Calculated properties

Calculations on Ca3Au8Sn3 (P-1) with optPBE-vdW yield a density of electronic states g(E) within roughly 0.4 eV on either side of the Fermi level of 0.379 states/eV per atom.
With DFT-PBEsol, we obtain for the (001) surface of NaAsS2 (C2/c) (11.0 Å film) an ionization potential (IP) of 5.11 eV.
With DFT-PBEsol, we obtain for CdZn4S2Te3 (Cm) a computed band-gap energy of 0.91 eV.
Calculations on a neutral Fr vacancy defect in Fr$_{2}$KRuF$_{6}$ (Fm$\bar{3}$m, cubic) (relative to the pure elements, supercell of 30 atoms) with DFT (r2SCAN) (remark: doubtful: the run may have ended in a false, metastable or unconverged electronic or spin state) yield a formation enthalpy of 3.44 eV.
With DFT (LDA), we obtain for In$_{3}$SbS$_{6}$(010) (P2$_{1}$/m, monoclinic) (film 5.8 angstroms in thickness) (remark: doubtful: it includes the strain energy of another functional's geometry) a surface energy σ of 0.79 J m-2.
Calculations on Sr$_{18}$Al$_{17}$SnSi$_{36}$ (R3m, rhombohedral) with DFT (r2SCAN) yield a density of electronic states g(E) within roughly 0.4 eV on either side of the Fermi level of 0.172 states/eV per atom.
With hybrid DFT (HSE06), we obtain for Bi substituting for Si in ZnSiO3 (Ibam) (1 in 8) a computed largest gap near E$_{F}$ of 2.958 eV, a computed energy gap between occupied and unoccupied states of 1.607 eV, a net spin magnetic moment per cell of 1 μ_B and a highest spin magnetic moment among all atomic sites of 0.228 μ_B.
With DFT (LDA), we obtain for a neutral Te vacancy defect (site 2 of 5) in Pd$_{4}$Te$_{5}$S$_{3}$ (P3m1, trigonal) (36-atom simulation cell) a density of electronic states g(E) within roughly 0.4 eV on either side of the Fermi level of 0.443 states/eV per atom.
With DFT-PBEsol, we obtain for Pd substituting for Al in MgAl2O4 spinel (Fd-3m) (1 in 16) a net spin magnetic moment per cell of 1 μ_B and a highest spin magnetic moment among all atomic sites of 0.528 μ_B.
With PET-OMat-S (machine-learned potential), we obtain for SrScAgSSe2 (Cmcm) an incompressibility of 51 GPa.
With DFT (r2SCAN), we obtain for Hf6Si2P (P-62m) a computed band-gap energy of 0.00 eV.
With r²SCAN+rVV10, we obtain for orthorhombic calcium metaplumbate(100) (film 8.9 angstroms in thickness) a surface energy σ of 1.32 J m-2.